When NaGaOSe in Pmc2₁, #26 is calculated with r²SCAN, the electrons per atom (filled shells, Ga 4s) is 0.7, the band centre from the valence band top (filled shells, Ga 4s) is -5.95 eV, the electrons per atom (filled shells, Ga 4p) is 1.2, the band centre from the valence band top (filled shells, Ga 4p) is -4.09 eV, the electrons per atom (filled shells, O 2p) is 5.0 and the band centre from the valence band top (filled shells, O 2p) is -2.60 eV.